First-principles data

| crystal | space group | system | method | result |
|---|---|---|---|---|
| rhombohedral HfS2 | R-3m, rhombohedral | isolated sheet, 1 layer | rVV10 | conduction-band effective mass 0.44 mₑ |
| tetragonal AlGaAu2Ba | I-4m2, tetragonal | (100) surface plane, 6.7 Å film | r2SCAN | ⟨d_NN⟩ 2.757 Å; distance between the top and bottom atomic planes of the slab 4.538 Å; minimum interatomic distance 2.558 Å |
| orthorhombic AgPd3La2P4 | C222, orthorhombic | point defect Au_Pd (4-fold site), 1 in 9 | optB86b-vdW | DOS near E_F (about ±0.4 eV) 0.342 states/eV per atom |
| NbIr2 | I41/amd | (001) surface, 12.0 Å film | v2-sregTM | work function φ 4.95 eV |